Calculations on triclinic Zn₂HgSe₃ (P1) with rev-vdW-DF2 yield a theoretical density of 6.924 g/cm3, a mean NN distance of 2.489 angstrom, an a-axis lattice constant of 4.058 angstrom, a lattice parameter b of 7.210 angstrom, a c of 10.12 angstrom and a mean nearest-neighbour (NN) distance of mercury for a coordination number of 2 of 2.601 angstrom.

With r²SCAN, we obtain for a film, in (100) orientation, of AuIn₈Bi₂ (about 8 Å thick (on the ordered crystal's own axes)) an electron work function of 3.69 eV.

Calculations on monoclinic Sr₂Ag₂In (C2/c) with r2SCAN+rVV10 (remark: doubtful: it includes the strain energy of another functional's geometry) yield an E_form of -0.39 eV per atom.

With optB88-vdW, we obtain for Te replacing Ti (TeTi) in tetragonal titanium disulfide (TiS₂) (I4₁/amd) (1 in 8) (remark: doubtful: it includes the strain energy of another functional's geometry) a substitutional energy of 4.55 eV.

With DFT-LDA, we obtain for the monoclinic Sr₂ZnO₃(001) surface (C2/c) (5.9 Å film) an E_vac − E_VBM of 4.71 eV.

With r2SCAN+SOC, we obtain for a neutral Zn interstitial (Znᵢ) in monoclinic La₂Ru₂Zn (C2/m) (30-atom cell, from the pure elements) (remark: doubtful: it includes the strain energy of another functional's geometry) a defect formation enthalpy ΔH_f of 1.35 eV.

Calculations on a film, in (110) orientation, of YPd₂Sn (about 7 Å thick) with DFT-LDA yield an electron work function of 3.87 eV.

With HISS, we obtain for the rhombohedral Bi₂Sb₂Te₃(11-20) surface (R-3m) (10.9 Å film) an electron work function of 4.63 eV.

Calculations on P replacing N (PN) in rhombohedral Y₂InN (R-3m) (1 in 7) with GGA-PBEsol yield a DOS within ~0.4 eV of E_F of 0.570 states/eV per atom.

With r2SCAN+rVV10, we obtain for Pt replacing Mo (PtMo) in epsilon-molybdenum trioxide (12.5% Pt) a net spin magnetic moment per cell of 2 μ_B and a maximum spin magnetic moment on a single atom of 0.953 μ_B.

Calculations on a neutral Ti-on-In antisite defect (TiIn) in rhombohedral Y₃In₃TiS₈ (R-3m) (30-atom cell) with HISS (remark: doubtful: the moment doesn't fit the electron count, so bands are partly filled on this k-mesh) yield a calculated maximum bandgap in the neighbourhood of the Fermi energy of 0.805 eV, a calculated energy gap between occupied and unoccupied states of 0.000 eV, a net spin magnetic moment per cell of 3.25 μ_B and a maximum spin magnetic moment on a single atom of 1.772 μ_B.

With HSE, we obtain for the (001) surface of CdZrF6 (Fm-3m) (4.2 Å film) an E_vac − E_VBM of 10.65 eV.

Calculations on Pd replacing Cu (PdCu) (next to 10 Cu and 2 Ge) in tetragonal Cu₈Ge (I4/mmm) (1 in 24) with r²SCAN yield a DOS within ~0.4 eV of E_F of 0.313 states/eV per atom.

With rVV10, we obtain for rhombohedral HfFeNi₄ (R3m) a DOS within ~0.4 eV of E_F of 0.980 states/eV per atom, a DOS spin polarization near E_F of -48.46 % and a maximum spin magnetic moment on a single atom of 2.396 μ_B.

With PET-OMat-S (machine-learned potential), we obtain for Ti5Sb3 (I4/mcm) a K_0 of 113 GPa.

With HISS, we obtain for Na substituting for Sr in SrRuIr2Ga4 (R-3m) (1 in 4) a DOS within ~0.4 eV of E_F of 0.286 states/eV per atom.

With HSE12, we obtain for tetragonal BaAuZn₂Ge (I4mm) a DOS within ~0.4 eV of E_F of 0.303 states/eV per atom.

Calculations on the trigonal LiTl₂GaF₆(11-20) surface (P-3m1) (8.8 Å film) with HSE yield a calculated energy band gap of 6.08 eV.

With GGA-PBEsol, we obtain for the (10-10) surface of Cu3Sn (P63/mmc) (9.5 Å film) an E_surf of 1.04 J m-2.

With DFT-LDA, we obtain for the tetragonal TiNiSi₂(100) surface (P4/nmm) (10.7 Å film) an electron work function of 4.68 eV.

Calculations on ZrFePd4 (F-43m) with PET-OMat-S (machine-learned potential) yield an E_form of -0.21 eV per atom.

With DFT-LDA, we obtain for the (110) surface of CuZnAs (F-43m) (10.1 Å film) (remark: doubtful: it includes the strain energy of another functional's geometry) an E_surf of 0.99 J m-2.

With r²SCAN, we obtain for monoclinic Co₂SnGe (P2₁/c) an E_form of 0.03 eV per atom.

With r²SCAN, we obtain for Ge replacing Sb (GeSb) in trigonal Ba₆PtSb₂ (P31m) (1 in 6) a DOS within ~0.4 eV of E_F of 0.816 states/eV per atom.

Calculations on EuPt4In (F-43m) with r2SCAN-L yield a DOS within ~0.4 eV of E_F of 1.481 states/eV per atom, a DOS spin polarization near E_F of 74.79 % and a maximum spin magnetic moment on a single atom of 6.398 μ_B.

Calculations on trigonal BaTaRhO₆ (P312) with HSE yield a net magnetization of 0.22 Bohr magnetons per atom.

Calculations on orthorhombic Mo₄Ru₅Rh₃Co₄ (Fmm2) with GGA-PBEsol yield a longitudinal sound speed in the polycrystalline material of 6.838 km s⁻¹, a transverse wave speed c_T in a polycrystalline solid of 3.872 km s⁻¹ and a Debye characteristic temperature from elastic data of 545.7 K.

Calculations on Ge replacing Bi (GeBi) in orthorhombic CaAuBi (Cmc2₁) (1 in 8) with r²SCAN yield an a-axis lattice constant of 4.750 angstrom, a lattice parameter b of 8.240 angstrom, a c of 7.865 angstrom, an average nearest-neighbor distance at the 10-coordinate dopant site of 3.039 angstrom and a relative change in mean atomic volume of -2.064 %.

Calculations on the tetragonal MnAuAg(110) surface (I4mm) (11.7 Å film) with HSE yield an electron work function of 4.39 eV.

Calculations on a neutral Cd-on-Pb antisite defect (CdPb) (site 6 of 6) in monoclinic Pb₆Cd₂SeTe₇ (Pm) (32-atom cell, from the pure elements) with SevenNet-0 (machine-learned potential) yield a defect formation enthalpy ΔH_f of 0.23 eV.

With vdW-DF, we obtain for the (010) surface of Sc2Fe2CSn2 (C2/m) (8.4 Å film) a net magnetization of 0.57 Bohr magnetons per atom.

Calculations on tetragonal NaLiAl₂Se₄ (I-4) with G0W0+BSE yield a refractive index at 589 nm including excitonic effects of 2.287.